α-cristobalite SiO2(101) with 4.9 F per nm², ligand transfer F* + CCl4 → Cl* + CFCl3, which hands Cl to a top Si atom (originally bonded to 3 O and 1 F), 1.63 nm² cell by RPBE//r²SCAN+rVV10 (remark: r2SCAN+rVV10 missed its lab check on barriers; the saddle may be that of another motion) => ΔE‡ relative to the adsorbed state 2.52 eV, transition state energy with respect to the separated reactants 2.78 eV, reverse barrier height referenced to the adsorbed products 2.25 eV, max_(i<j) (E$_j$ − E$_i$) along the reaction path, including desorption 2.78 eV